| Compound | System | Functional | Remark | Result |
|---|---|---|---|---|
| 4H-SiC(0001), with one OH on each top Si atom | ordered monolayer of the silanetriol C12H12O3Si (O-H* + R-Si(OH)3 → O-Si(OH)2R* + H2O, R = biphenyl-4-yl), 4.07 molecules per nm², 2 per cell | optB88-vdW on rev-vdW-DF2 geometries | this kind of calculation missed its lab check; on the hexagonally stacked one of this polytype's two terraces; such changes were mostly too negative; the silanes aren't cross-linked; the uncoated slab has two close forms, which differ in work function | change in work function on coating (the step in the vacuum level, with no band bending) -0.89 eV |
| H3O⁺-assisted Si–O scission of Si(NH2)(OH)2-OSiH3 (SiON cluster model) by H3PO4 in water | 3 further explicit waters, etchant at 1 mol/L, its parts already together, an alternative to the lowest path found, associative path | PBE0-D3(BJ)/SMD//B3LYP-D4 | this method missed its lab check | Gibbs energy barrier at 25 °C (largest rise from the reactants or any minimum reached first) 64.8 kJ/mol |
| Ti45Al30O25 with an amorphous structure | melt-quenched | r²SCAN on PBEsol geometries | a learned potential made the glass | density of states at the Fermi level 0.57 states/(eV atom) |
| germanium (Ge) | Si-vacancy pair (Si_Ge–v_Ge), net spin 2 μB at charge -2 and 1 μB at charge -3 | HSE06 | the spin is unsure; the pair isn't bound at some charges; depends on the cell's size; such barriers missed their lab check, and real ones can be far lower | Marcus capture barrier (electron capture at charge -2) 0.10 eV |